With RPBE, we obtain for HfAl$_4$C$_4$ (P$\bar{3}$m1, no. 164) an electronic density of states near the Fermi level (within about 0.4 eV) of 0.111 states/eV per atom.
Calculations on barium diselenide (BaSe$_2$) (I4/mmm, no. 139) with DFT-PBE yield a hole conductivity effective mass (directional harmonic mean) of 0.803 m0.
With DFT (LDA), we obtain for MoTaN$_2$ (P$\bar{3}$m1, no. 164) (remark: doubtful: it includes the strain energy of another functional's geometry) a formation energy per atom of -1.3 eV/atom.
With LDA (VWN), we obtain for TaNbSi (P3m1) an electronic density of states near the Fermi level (within about 0.2 eV) of 0.503 states/eV per atom and an avg. Fermi velocity v$_F$ of 5.144 10⁵ m/s.
With DFT (LDA), we obtain for rocksalt cesium hydride (Fm$\bar{3}$m, no. 225) a mean clamped-ion dielectric constant of 3.394, a long-wavelength index of refraction (isotropic average) of 1.842 and an extraordinary minus ordinary refractive index of 0.000. In experiments on it, the refractive index is 1.28 (at 589 nm).
Calculations on α-Ta5Si3 (I4/mcm) (-3% biaxial strain in the (110) plane) with DFT-PBE yield a lattice constant a of 6.530 angstrom, a cell parameter along the c axis of 11.57 angstrom, a D$_{calc}$ of 13.33 g/cm^3, an average nearest-neighbour interatomic distance of 2.534 angstrom, a minimum distance from Ta to its nearest neighbors of 2.522 angstrom and a maximum first-shell Ta–neighbour separation r$_{max}$ of 3.152 angstrom. In the lab, unstrained Ta5Si3 (I4/mcm) shows a density of 13.401 g/cm³ (X-ray). In the lab, unstrained Ta5Si3 (α, Cr5B3 type, I4/mcm) shows a = 6.516, c = 11.873 Å.
Calculations on PbSnNCl (R3m) with PW91 (remark: doubtful) yield an avg. Fermi velocity v$_F$ of 4.768 10⁵ m/s.
Calculations on ordered K$_{0.75}$Li$_{0.25}$Ge (Pnma, no. 62) with DFT-PBEsol yield an average electron effective mass of 0.38 m0.
With DFT-PBEsol, we obtain for sodium bismuth titanate (NaBiTi$_2$O$_6$) (R3, no. 146) (uniaxial [0001] strain of -0.8%) a mean atomic volume of 12 Å3/atom.
With DFT-PBEsol, we obtain for TaTi4C5 (R-3m) (-1.5% biaxial strain in the (0001) plane) an out-of-plane strain normal to (0001) of 0.883 %.
Calculations on ordered AlSe$_{0.5}$S$_{0.5}$ (R3m, no. 160) with PBE+D3(BJ) yield a formation energy per atom of -0.8 eV/atom.
Calculations on ordered Hf$_{0.75}$Ti$_{0.25}$O$_2$ (P2/m, no. 10) with DFT-r2SCAN yield a minimum distance from Hf to its nearest neighbors of 2.063 angstrom and a maximum first-shell Hf–neighbour separation r$_{max}$ of 2.082 angstrom.